First-principles data

| compound | system | functional | remark | d(O-H), q = 0 [Å] | O-H stretch harmonic vibrational frequency in the 0 charge state [cm-1] | anharmonically corrected O-H stretching frequency, q = 0 [cm-1] | harmonic O–²H stretching frequency, charge state 0 [cm-1] | O-D local vibrational mode (LVM) frequency with anharmonic correction, charge state 0 [cm-1] |
|---|---|---|---|---|---|---|---|---|
| N on O's site with added H near the interface of amorphous Al2O3 on β-Ga2O3(-201) | 5.9 Å into the β-Ga2O3 from interface 1 | r2SCAN meta-GGA | one site in one model; its depth differs with its charge; this method missed its lab check | 0.989 | 3232 | 2911 | 2353 | 2185 |